Cl diffusion along the Σ3(112)[1-10] symmetric tilt GB in bcc W by PBEsol (remark: the same calculation in r2SCAN missed its lab check) → Cl_W–V_W pair migration barrier along [11-1] 2.50 eV
Cl diffusion along the coincidence interface of W(001) with TiN(001), matched at 8:9 surface cells, rotated by 45°, TiN strained by -0.2% and -0.2% by RPBE (remark: the same calculation in r2SCAN missed its lab check; an idealized interface) → Cl_W–V_W pair migration barrier along [010] 2.97 eV, Cl_W–V_W pair migration barrier along [-100] 2.97 eV, Cl interstitial(cy) migration barrier along [010] 2.69 eV